DFT results

compound; symmetry; system; method; remark; result
Ti4Hg2N; Fd-3m; -; DFT (PBEsol); -; "shear modulus μ 53 GPa; Young's modulus E 142 GPa"
tetragonal tungsten bronze Ba3Ta5O15; -; (110) face; r2SCAN meta-GGA; -; r2SCAN molecular adsorption energy of H2 -0.16 eV
hexagonal NaMgBi; P-62m, no. 189; -; r2SCAN+rVV10; -; "calculated density 5.21 g/cm^3; crystal binding energy relative to isolated atoms 2.28 eV per atom; density of states at the Fermi level 0.043 per eV per atom"
orthorhombic HfPtZn; Cmcm, no. 63; -; DFT (PBEsol); -; ΔH_f -0.83 eV per atom
monoclinic RuIr2Te6; C2/m, no. 12; -; RPBE; -; ΔE_ads(OOH) at the RPBE level 3.67 eV
triclinic Ag16In15RuTe24Se8; P1, no. 1; -; r2SCAN+rVV10; the magnetic order is undecided; "maximum atomic magnetic moment μ_max 0.52 μB; J_s 0.01 T; ferromagnetic stabilization energy relative to the lowest competing magnetic order 0.0 meV per magnetic atom"
monoclinic Bi2(SeO3)2(SeO4); C2/c, no. 15; Sb atom occupying a Bi lattice site (SbBi); r2SCAN, against HSE06's band edges; -; "donor ionization energy 3.61 eV; acceptor level above the VBM 2.75 eV; depth of the deepest CTL from the closest band edge 2.25 eV; defect emission peak energy 2.60 eV; defect capture barrier E_b (classical) 1.36 eV"
tetragonal LiCuGa2Te4; I-4, no. 82; -; DD-r2SCANH with spin-orbit coupling; -; smallest vertical gap relative to the band gap E_g, both from DD-r2SCANH 0.06 eV
orthorhombic Sc6TcPd5; Cmmm, no. 65; -; DFT (PBEsol); -; ΔH_f -0.81 eV per atom
Hg3Zn2Se4S; Imm2; -; r2SCAN meta-GGA; -; r2SCAN high-frequency relative permittivity 9.81
orthorhombic Ca2NbO4; Pbam, no. 55; -; r2SCAN meta-GGA; -; ΔH_f -3.08 eV per atom
triclinic Ca2La2MgTi3O12; P1, no. 1; -; HSE06 hybrid DFT; -; volume per atom 11.7 Å³ per atom
hexagonal BaCu2Al3; P6/mmm, no. 191; -; r2SCAN+rVV10; -; bulk modulus B 77 GPa
monoclinic Bi11AsF36; C2, no. 5; -; r2SCAN0; -; calculated band gap E_g 7.48 eV
monoclinic Y5S2; C2/c, no. 15; -; r2SCAN meta-GGA; -; "shear modulus μ 23 GPa; Young's modulus E 60 GPa"
tetragonal MgBeSi2P4; I-4, no. 82; -; G0W0@r2SCAN; -; "calculated direct QP gap (G₀W₀+SOC) 2.24 eV; calculated E_g,dir − E_g (G0W0+SOC) 0.00 eV"